N on O's site in amorphous InGaZnO4 (cooled at 3 K/ps), at an O site originally bonded to Zn at 1.97 Å, In at 2.10 Å, In at 2.27 Å, In at 2.45 Å, Fermi level at the conduction band minimum, against ½N2 and ½O2; DD-PBE0 (remark: a learned potential made the glass; not checked against measurements, and a related check on crystals missed; a single hole may be bound too weakly; one site in one model); formation energy of the defect in the 0 charge state 4.62 eV
BCl₂ on the (111) surface of molybdenum; RPBE//rev-vdW-DF2 (remark: the same calculation in rev-vdW-DF2 missed its lab check); E_f [HCl(g)/BH₃(g)/H₂(g) reference] -2.43 eV